Computed values

r2SCAN-D4/SMD//B3LYP-D4 with no outer waters and a literature proton hydration energy run on the aqueous half-reaction [Sn(C2O4)(OH)2(H2O)2] + 2 e⁻ ⇌ [Sn(C2O4)(OH)2]²⁻ + 2 H2O, ligand, in any protonation state: oxalate (remark: the same calculation in ωB97M-V/SMD missed its lab check; the method's mean absolute error on like measurements is 0.26 V) finished: E° vs SHE = -0.21 V
transition-state theory on r2SCAN+rVV10 run on bare Cu(111), reaction HfCp(NMe2)3 → C11H22HfN3* + H* (by C-H scission; HfCp(NMe2)3 = (cyclopentadienyl)tris(dimethylamido)hafnium) at a full inhibitor layer of diethyl sulfide (bound by Et2S → C4H9S* + ½ H2; 2.7 per nm²), 1.48 nm² cell, gas at 10 Pa (remark: not checked against measurements; a product has no bond to the surface, and might desorb; an unconfirmed saddle; assumes that the H is carried off; with estimated vibrations) finished: log10 of the net rate per site in s⁻¹ at 150 °C, ignoring competing reactions = -9.8, log10 of the net rate per site in s⁻¹ at 250 °C, ignoring competing reactions = -8.5, log10 of the net rate per site in s⁻¹ at 350 °C, ignoring competing reactions = -7.5
PBE0-D3(BJ) run on gas-phase reaction Ca(OiPr)2 → CaH(OiPr) + Me2CO (remark: not checked against measurements) finished: reaction enthalpy ΔH_r at T = 298 K = 213.8 kJ mol⁻¹, ΔS(298 K, 1 bar) for the reaction = 179 J/(mol K)
r2SCAN-D4//ωB97X-D3(BJ) run on electron-impact dissociative attachment of CoBr(CO)2 gas forming Co(CO)2 and Br⁻ (remark: not checked against measurements; the double hybrid and the other functionals disagree) finished: E_th (thermochemical, 0 K) = 0.05 eV